First-principles data

* monoclinic Cu₄Ag₂Ni (Cm): r2SCAN meta-GGA a-axis lattice constant 8.420 Å, b lattice parameter 3.664 Å, c-axis length 5.940 Å, crystallographic density Dx 9.680 g/cm³, average nearest-neighbor distance ⟨dNN⟩ 2.583 Å, ∠(a, c) of the conventional cell 98.33 deg